Simulation summary

1. VSn (space group P6/mmm, #191), (10-11) slab, 7.6 Å slab: LDA (remark: doubtful: the average over energy may be far from the value at the Fermi level itself, and can even change the other way) density of states N(E) averaged over approximately E_F ± 0.2 eV 0.988 states/eV per atom
2. TaW3Mo8 (space group Immm), (001) surface, 4.7 Å film: PBEsol (remark: doubtful) density of states N(E) averaged over approximately E_F ± 0.2 eV 2.002 states/eV per atom
3. WTi2O6, (10-10) film, about 13 Å thick (on the ordered crystal's own axes): MS0 density of states N(E) averaged over approximately E_F ± 0.2 eV 0.500 states/eV per atom, spin polarization near the Fermi level 10.49 %, maximum site-projected spin moment 0.669 Bohr magnetons
4. Y3PdCu2 (space group P4/mmm), (110) surface, 7.3 Å film: HISS density of states N(E) averaged over approximately E_F ± 0.2 eV 0.661 states/eV per atom
5. TiTa₂Te₄ (space group C2/m, #12), (110) slab, 3.5 Å slab: r2SCAN density of states N(E) averaged over approximately E_F ± 0.2 eV 0.398 states/eV per atom, spin polarization near the Fermi level 88.43 %, maximum site-projected spin moment 1.557 Bohr magnetons
6. LaCoGeN (space group P4/nmm, #129), (100) slab, 3.8 Å slab: HSE06 density of states N(E) averaged over approximately E_F ± 0.2 eV 0.240 states/eV per atom, spin polarization near the Fermi level 60.85 %, maximum site-projected spin moment 1.932 Bohr magnetons
7. VRh₈ (space group I4/mmm, #139), (110) slab, 11.3 Å slab: WC density of states N(E) averaged over approximately E_F ± 0.2 eV 1.351 states/eV per atom
8. YAsO (space group Imm2, #44), (100) slab, 9.8 Å slab: BLYP (remark: doubtful: the cell's symmetry or starting geometry may have kept it from a lower structure) density of states N(E) averaged over approximately E_F ± 0.2 eV 0.411 states/eV per atom